DFT results

[DFT-r2SCAN] InGaZnO4 in the amorphous phase, Ga atom (neighbours O at 1.80, 1.86 and 1.98 Å; H at 1.55 Å; nearest metal Zn at 2.77 Å; 1.55 Å from the defect) at an O vacancy holding one H (charge -1; as H on metal; the missing O was bonded to 2 Ga and 1 Zn; nearest metals Ga at 1.6 Å, Zn at 1.6 Å, Ga at 1.9 Å, Zn at 3.6 Å and Ga at 3.8 Å) (remark: such values missed their lab check; a learned potential made the glass; metals trap two of the electrons, and in HSE06 such forms are almost never as stable as charge +1; includes a lasting rearrangement of the glass; the sign means little, as η is near 1): quadrupole coupling C_Q of ⁷¹Ga = 29.1 MHz, field-gradient asymmetry η = 0.90